Ta2Se (P4/nmm), +2% biaxial strain in the (001) plane by HSE06+D3(BJ) -> lowest zone-centre optic mode frequency (negative when imaginary) 57.56 cm^-1
Cs4Na2Li2TeSe3 (Fmm2) by r2SCAN -> average ε∞ 3.921, orientationally averaged refractive index in the long-wavelength limit 1.980
CaIrN (P4_2/mmc) by HSE06 (remark: doubtful: it relaxed to a cell whose proportions differ from the given one's by over 8%) -> lowest zone-centre optic mode frequency (negative when imaginary) 64.86 cm^-1
Pb2Sn2Te2SSe (Cm) by GLLB-SC -> electron band mass 0.17 m0
K3RbAu2Sb2 (Pm) by HSE06 -> calculated Eg (direct) 1.583 eV
CdSc4P4S (R3m) by PBEsol -> elastic constant C13 56.79 GPa, elastic constant C33 85.03 GPa, elastic constant C44 7.33 GPa, Poisson's ratio (Hill) 0.435, longitudinal acoustic velocity (polycrystalline average) 5.103 km s⁻¹, vt (polycrystal) 1.728 km s⁻¹
Pb3MgSe4 (P4/mmm) by PET-OMat-S (machine-learned potential) -> mean atomic volume 28 Å³ per atom
V5Ru (Cmmm), biaxial ε∥ = +0.75%, (100) plane by optB88-vdW -> calculated band-gap energy 0.0 eV
Cd3Mg2STe4 (Imm2) by HSE06 (remark: doubtful: it includes the strain energy of another functional's geometry) -> ΔHf -0.8 eV/atom
GdVO4 (P4/nbm), -1% [110] uniaxial strain by optB86b-vdW+U+SOC -> largest local magnetic moment (spin contribution) 6.801 μ_B, maximum absolute m_orb over all atomic sites 0.007 μ_B
AgCuAl2Se4 (I-4) by vdW-DF2 -> lowest zone-centre optic mode frequency (negative when imaginary) 39.78 cm^-1
VWS3Se (P3m1) by LDA -> calculated band-gap energy 0.0 eV
SrTeSO6 (R3) by MACE-MPA-0+D3(BJ) (machine-learned potential) -> B0 15 GPa
Ag2CuAsTe4 (I-4), +2% biaxial strain in the (110) plane, other dimensions held by PBEsol -> density of states N(E) averaged over approximately EF ± 0.2 eV 0.398 states/eV per atom, ΔE vs. the undeformed cell 8.019 meV/atom, direction-averaged in-plane stress σip (positive for tension) 2.105 GPa
CsCu2Cl2I (P2_1/m) by PBEsol -> static εr 7
SnGe8Si3 (Pmm2) by r2SCAN+SOC (remark: doubtful: it includes the strain energy of another functional's geometry) -> ΔHf 0.0 eV/atom